Calculated properties

optB88-vdW//rev-vdW-DF2 run on bond-breaking step SiF₂* → SiF* + F* on oxygen-precovered molybdenum (110), 10.7 O nm⁻², supercell area of 1.12 nm² (remark: the same calculation in rev-vdW-DF2 missed its lab check on clean surfaces' barriers; the layer has a lower arrangement that the search missed; the layer rearranges into a higher form than its reference, and a lower one may exist) finished: E_a,rev (from separately adsorbed products) = 1.09 eV, change in transition-state energy from the clean surface, with both energies relative to the gas = 1.18 eV